DFT results

DFT (r2SCAN) run on CrMoW2N4(010) surface in Cm, d_slab = 5.7 Å (remark: doubtful: it includes the strain energy of another functional's geometry) finished: surface energy = 2.24 J m⁻²
DFT (PBEsol) run on Pd in Fm-3m (remark: doubtful) finished: electronic density of states near the Fermi level (within about 0.4 eV) = 1.578 states/eV per atom